Simulation summary

When adsorbed WOCl3 on Si-terminated tetragonal WSi2(112) is calculated with rev-vdW-DF2 (remark: the surface itself rearranges; some starts fell apart, so it may be short-lived), the minimum adsorbate–surface W–Si distance is 2.54 Å, the nearest-neighbor distance from adsorbate W to surface W is 3.13 Å, the minimum adsorbate–surface Cl–Si distance is 2.20 Å, the minimum adsorbate–surface O–Si distance is 1.71 Å, the minimum adsorbate–surface O–W distance is 2.08 Å and the longest intra-adsorbate W-Cl bond length is 2.67 Å.